First-principles data

At the r2SCAN with the gap of HSE06, with independent particles level, rhombohedral Mg19 N18 Zn8 (R3m) shows a k_film(193 nm) of 1.41 and a n_film(193 nm) of 2.24.
At the r2SCAN with the gap of HSE06, with independent particles level, γ-CuI shows a k_film(193 nm) of 1.06 and a n_film(193 nm) of 2.15.